First-principles data

formula; case; method; remark; a_iso(¹¹⁵In) [MHz]; principal ¹¹⁵In hyperfine coupling constant of least magnitude [MHz]; principal hyperfine parameter A_ii of ¹¹⁵In (second largest in magnitude) [MHz]; principal value of A(¹¹⁵In) with the largest magnitude [MHz]
InGaZnO4 in a low-density amorphous state at 5.53 g/cm³; "In atom (neighbours O at 2.12, 2.14, 2.16, 2.17 and 2.32 Å; nearest metal Zn at 3.07 Å; 5.14 Å from the defect) at an O vacancy holding one H (charge 0; as H on metal; the missing O was bonded to 4 In; nearest metals In at 2.1 Å, In at 2.2 Å, In at 2.6 Å, In at 2.7 Å and Ga at 3.6 Å)"; HSE06 on r2SCAN geometries; "not checked against measurements; a learned potential made the glass; this method's Ga and In couplings were 30 to 70% too small in two measured radicals; the isotropic part lacks core polarization; this form is never the stable one in HSE06"; 17.4; 16.7; 17.1; 18.3